Calculated properties

Compound & Symmetry & System & Theory & Remark & Result \\
\hline
Ta2N & P-31m & Cd on N's site, the lowest of the inequivalent sites & r2SCAN & - & net Bader charge of cadmium -1.18 e; atomic magnetic moment of cadmium 0 Bohr magnetons; relaxation volume 23.3 Å^3; shortest cadmium-tantalum distance 2.52 Å; shortest cadmium-nitrogen distance 3.15 Å \\
β-gallium sesquioxide & - & Hf_Ga-N_O, charge 0, on the O site with 4 Ga at 1.87 to 2.07 Å and the Ga site with 6 O at 1.94 to 2.07 Å, atom: Hf with 5 O at 2.01 to 2.19 Å and 1 N at 2.10 Å, part of the defect & r2SCAN ΔSCF & such values missed their lab check, which had only other elements; the frozen core may make Hf's shifts 10 to 20% too large & Hf 4f core-level binding energy shift relative to substitutional Hf on the Ga site in charge state +1 -0.84 eV; initial-state contribution to the Hf 4f core-level shift relative to substitutional Hf on the Ga site in charge state +1 -0.76 eV; final-state contribution to the Hf 4f core-level shift relative to Hf on the Ga site in charge state +1 -0.08 eV \\
reaction [TeO(H3SiO4)(OH)4]⁻(aq) ⇌ [TeO2(H3SiO4)(OH)3]²⁻(aq) + H⁺(aq) & - & ligand, in any protonation state: silicate & ωB97M-V/SMD//B3LYP-D4 with no outer waters and a literature proton hydration energy & this method missed its lab check; the method's mean absolute error on like measurements is 4.1 log units & pKa value at 25 °C 13.4; standard reaction free energy ΔG° at 25 °C 76.7 kJ/mol \\
near-interfacial H_i defect in an a-ZrO2/a-Al2O3 stack & - & d = 1.4 Å from interface 2 into a-Al2O3, bonding: 1 O (q = +1), 1 Zr (q = -1) & HSE06 & one site in one model; its depth differs with its charge & net spin moment, q = +1 0.00 Bohr magnetons; H–O bond length, the shortest bond of the H atom, in charge state +1 0.978 Å; net atomic charge on the H atom from IAO population analysis, charge state +1 0.39 e \\
Si (elemental silicon) & Fd-3m, No. 227 & vacancy-type Frank partial with interstitial Ta at its core,, Burgers vector 1/3⟨111⟩, line along ⟨110⟩, fault plane (111), core structure: 5/7 ring, with every atom fourfold, one defect per 15.4 Å of line & r2SCAN & this method missed its lab check & binding energy to the dislocation in charge state 0 (positive = attractive) 1.63 eV; binding energy to the dislocation in charge state +1 (positive = attractive) 1.62 eV; binding energy to the dislocation in charge state -1 (positive = attractive) 1.77 eV \\
clean Cu(100) surface & - & O atom (bonded to H and C, and to 2 Cu of the surface) of intact adsorbed iPrOH, surface coverage 0.99 nm⁻² & r2SCAN ΔSCF on r2SCAN+rVV10 geometries & - & O 1s core-level binding energy (CLBE, Fermi-level reference, aligned to one measured peak) 533.37 eV \\
atomic sulfur on Pd(111) & - & 1.7 S/nm², most stable site & rev-vdW-DF2 & - & wavenumber ν̃ of the lowest of three localised sulfur vibrations in a static lattice 240 cm^-1; second lowest of the three S normal-mode frequencies in a rigid host 242 cm^-1; S local vibrational mode (LVM) frequency, highest of three, host frozen 326 cm^-1 \\
aq. reaction producing AsH2Br + AlBr(OH)2(H2O) from Br2 + Al(OH)2(AsH2)(H2O) & - & purely implicit solvation in pure water, undissociated molecules at 1 M & r2SCAN-D4/SMD//B3LYP-D4 & checked against only a few measurements & Gibbs free energy of reaction at 25 °C -264.3 kJ/mol \\
InAl7N8 & Cm & Pt on Al's site, an ordered alloy, on the 2a site with 4 N neighbours at a mean 1.91 Å & HSE06 & spin-orbit coupling matters here, and is left out; less sure for a partly filled d or f shell; the host's gap may be too narrow & (-/2-) double acceptor level above the valence band 3.22 eV; (-/2-) double acceptor level below the conduction band 1.32 eV; (2-/3-) triple acceptor level above the valence band 4.05 eV; (2-/3-) triple acceptor level below the conduction band 0.49 eV \\
a-InGaO (In:Ga = 1:1) & - & O atom (bonded to 2 In and 2 Ga; 2.79 Å from the defect) at an O vacancy with one H 3.2 Å away (charge -1; as H on metal; the missing O was bonded to 1 In and 2 Ga; the metals nearest to the vacant site are In at 1.7 Å, Ga at 1.7 Å, Ga at 2.2 Å, Ga at 2.6 Å and Ga at 3.5 Å) & HSE06 on r2SCAN geometries & such values missed their lab check; a learned potential made the glass; metals trap two of the electrons, and in HSE06 such forms are almost never as stable as charge +1; includes a lasting rearrangement of the glass & ¹⁷O C_Q -2.78 MHz \\
MoN & Pnma & He trapped at a vacancy of Mo, He next to 6 N and 4 Mo & RPBE on rescaled r2SCAN geometries & not checked against measurements & interstitial He–vacancy binding energy without zero-point correction (positive = attractive) 3.27 eV; trapping energy of interstitial helium at the vacancy (positive if trapping is favourable, including r2SCAN zero-point energy) 3.32 eV \\
corundum (aluminum(III) oxide) & - & C_Al-V_O, M_tot = 0 μ_B at q = +3, M_tot = 1 μ_B at q = +2, metastable state at q = +2 & HSE06 & it has rearranged away from the named sites; one charge is never the lowest (negative U); an unsure charge correction; such energies were too low in their lab check & vertical emission energy for recombination of a conduction band electron with the defect in charge state +3 2.38 eV; vertical photoionisation energy for electron release from charge state +2 5.84 eV; Eem for hole capture at q = +2 (vertical, if radiative) 2.28 eV; vertical photoionisation energy for hole release from charge state +3 5.74 eV \\
monoclinic zirconium(IV) oxide & - & Ge_Zr-Ge_Zr, charge +1, spin 1/2, about Ci symmetry, nucleus: Zr with 7 O at 2.01 to 2.31 Å, 2.26 Å from the atom with the most spin, mean of 2 alike & HSE06 & the isotropic part is numerically unsure by about 3 MHz; the isotropic part lacks core polarization & ⁹¹Zr principal hyperfine coupling constant of smallest magnitude 0.66 MHz; intermediate-magnitude principal value of the ⁹¹Zr hyperfine tensor 3.32 MHz; ⁹¹Zr principal hyperfine coupling constant of largest magnitude 3.58 MHz \\
CH2NCHCH(a) → CHCHN(a) + CH2(a) at the Al-terminated Ni2Al3(10-11) surface & - & - & RPBE//rev-vdW-DF2 & - & activation energy from the adsorbed reactant 1.28 eV \\
gaseous Fe(O2CH)2 & - & name: bis(formato)iron & binary-encounter-Bethe (BEB) theory on G0W0 levels//ωB97X-D3(BJ) & not checked against measurements & peak total electron-impact ionisation cross-section 13.3 Å²; electron energy at the ionization cross section maximum 100 eV \\
a Si dangling bond (backed by two C and one N) with P in place of the Si near the interface of nitrided SiO2 on 4H-SiC(11-20) & - & 0.7 Å into the 4H-SiC from interface 1 & HSE06 & one site in one model & net spin moment, q = -2 0.00 Bohr magnetons; P–C bond length, the shortest bond of the P atom, in charge state -2 1.908 Å; net atomic charge on the P atom from IAO population analysis, charge state -2 0.08 e \\
third intermediate in the aqueous oxidation of the Ge-Si bond of Ge(SiH3)(OH)2-SiH3 (a cluster model of SiGe) by H2O2 & - & 6 further explicit waters, etchant at 1 mol/L, multistep oxidation; at this point: with the bond broken and nothing in its place & ωB97M-V/SMD//B3LYP-D4 & - & IAO net charge q(Ge) of the central atom 0.41 e; IAO atomic charge on the departing Si atom 1.00 e \\
Si2N2O & Cmc21 & Al on Si's site next to N on O's site, in its lowest form at each charge & r2SCAN & the pair may not be bound; not checked against measurements & acceptor ionization energy (0/-) 0.89 eV; ∂(ε(0/-1) − E_VBM)/∂P 11 meV/GPa; pressure derivative of the (0/-1) level depth below the conduction-band minimum 56 meV/GPa \\
adsorbed CH3 on Ir(111) with preadsorbed PF3 at 2.9 per nm² & - & simulation cell of 1.03 nm² in the surface plane & rev-vdW-DF2 & - & minimum adsorbate–surface C–Ir distance 2.12 Å; intra-adsorbate C–H bond length 1.10 Å \\
monoclinic HfO2(-111) hydroxylated to 2.3 terminal OH/nm² and 2.3 bridging OH/nm² & - & reaction O-TaCl4* + H2O → O-TaCl3(OH)* + HCl (co-reactant's ligand exchange; following O-H* + TaCl5 → O-TaCl4* + HCl; the grafted Ta is bonded to two O of the surface), periodic cell with a 1.31 nm² cross section & r2SCAN+rVV10 & the reference surface relaxed to a lower form; the saddle covers only part of the step; the surface rearranged as it relaxed & outward dipole moment of the cell at the transition state relative to the unreacted surface -0.28 e Å \\
a free-standing (100) film of 6 cation layers cut from polar orthorhombic (Pca21) HfO2 & - & polar axis c, 1×2 cell, bare, doped with 1 Ta for Hf and 1 N for O per 51 Å² cell, dopants in the outermost cation layer & LDA on r2SCAN+rVV10 geometries & not checked against measurements & Ta substitution energy, monoclinic TaON in, monoclinic HfO2 out -0.080 eV per Ta; change in the vacuum level difference across the slab relative to the undoped slab (surface closer to the dopants minus surface farther away) -0.24 eV \\
gas-phase reaction Hf(NH2)I3 + NH3 → Hf(NH2)2I2 + HI & - & - & r2SCAN-D4//ωB97X-D3(BJ) & the same calculation in ωB97M-V missed its lab check on activation energies; the saddle lies below the separated products & activation enthalpy at 298 K relative to the separated reactants on the singlet surface 54.2 kJ/mol \\
α-quartz silicon(IV) oxide & - & C_O-Cu_i, M_tot = 0 μ_B at q = +3, M_tot = 1 μ_B at q = +2, metastable state at q = +2 & HISS & the same atoms are lower as another defect; the pair isn't bound at some charges; an unsure charge correction; such values missed their lab check & relaxation energy in charge state +3, from the equilibrium geometry of charge state +2 1.78 eV; relaxation energy in charge state +2, from the equilibrium geometry of charge state +3 1.71 eV \\
a-InZnO (In:Zn = 5:1) & - & In atom (bonded to 5 O; 3.71 Å from the defect) at an O vacancy (charge +2; the missing O was bonded to 3 In and 1 Zn; nearest metals Zn at 2.1 Å, In at 2.4 Å, In at 2.5 Å, In at 2.6 Å and In at 3.1 Å) & LAK on r2SCAN geometries & such values missed their lab check, which had only other elements; a learned potential made the glass & indium-115 quadrupolar coupling C_Q 202 MHz \\
β-Si3N4 & P63/m & Al on Si's site next to C on Si's site, in its lowest form at each charge & HSE06 & the pair may not be bound; the supercell may bias an open shell's anisotropy; not checked against measurements & shift of the defect formation energy on -1.5% hydrostatic volume change, q = -2, Fermi level pinned at the valence band maximum 25 meV; shift of the defect formation energy on +1.5% hydrostatic volume change, q = -2, Fermi level pinned at the valence band maximum -36 meV; change in defect formation energy at -2% biaxial strain in the (001) plane for charge state -2, with the Fermi level at the VBM -317 meV; change in defect formation energy at +2% biaxial strain in the (001) plane for charge state -2, with the Fermi level at the VBM 203 meV; formation enthalpy change of the defect in charge state -2 with uniaxial loading along [100] to -1% strain, preferred orientation, Fermi energy at the valence-band edge -83 meV; formation enthalpy change of the defect in charge state -2 with uniaxial loading along [100] to +1% strain, preferred orientation, Fermi energy at the valence-band edge -5 meV \\
Mg-decorated Σ9 (221)[1-10] symmetric tilt grain boundary in bcc Mo & - & substitutional at Mo site, 1.12 solute atoms/nm² & r2SCAN & - & minimum Mg-Mo internuclear distance 2.82 Å; Bader charge of the Mg solute 1.57 e; grain boundary expansion relative to the clean boundary, measured along the boundary normal 0.03 Å \\
wurtzite gallium mononitride & P6_3mc, No. 186 & As_N-Zn_Ga, charge 0, spin 1/2, about Cs symmetry, nucleus: N with 3 Ga at 1.92 to 1.93 Å and 1 Zn at 1.96 Å, 3.25 Å from the atom with the most spin, mean of 2 alike & HSE06 & - & isotropic part of the nitrogen-14 hyperfine tensor 7.72 MHz; dipolar hyperfine coupling T of ¹⁴N (A∥ = A_iso + 2T) 3.86 MHz; e²Qq/h (¹⁴N) -0.69 MHz; η 0.55; spin density integrated over the atom's Voronoi cell 0.071 electrons; net s-electron spin within the atom's projector augmented-wave sphere 0.004 electrons \\
[Cr(C3H4N2)2(H2O)4]³⁺ complex in water & - & octahedral, quartet, ligand bound by 2 ring N, protonated at ring N ×2; ligand, in any protonation state: pyrazole & B3LYP-D4/C-PCM with no outer waters & - & length of the O–H bond to the most positive H atom 0.974 Å; E_ZPE 655.2 kJ/mol; ligancy of Cr 6 \\
RuCl2 adsorbed on Ru/Si-terminated CsCl-type RuSi(110) precovered with 14.4 Si per nm² & - & simulation cell of 0.97 nm² in the surface plane & RPBE//rev-vdW-DF2 & the same calculation in rev-vdW-DF2 missed its lab check on clean surfaces; the surface itself rearranges; an adsorbed state may be short-lived & formation energy referenced to solid Ru and gas-phase HCl and H2 -1.57 eV; E_ads − E_ads(clean surface), positive if weaker -1.24 eV \\
zincblende Si0.5Ge0.5 & F-43m, No. 216 & V_Ge-H_i, ordered-alloy cell, N↑ − N↓ equivalent to 1 μB with defect charge 0 and 0 μB with defect charge -1 & HSE06 & the same atoms are lower as another defect; the spin is unsure & acceptor ionization energy (0/-) 0.45 eV; (0/-) acceptor level below the conduction band 0.64 eV \\
HfI4···GeH3 pre-reaction complex for gas-phase abstraction leading to HfI3 + GeH3I & - & doublet state & PW6B95-D3(BJ)//ωB97X-D3(BJ) & not checked against measurements; strong spin-orbit coupling is left out & enthalpy relative to the separated reactants at 298 K -42.7 kJ/mol \\
zincblende aluminium arsenide & F-43m, No. 216 & Cl_As center, q = +2 & r2SCAN + T-matrix & not checked against measurements; the defect's scattering is probably a little low; a charged defect's resonance can depend on the cell's size; rough, as an atom is too loosely held to be harmonic & lowest resonant phonon-scattering frequency, sharp or broad, from the scattering phase shifts 0.21 THz \\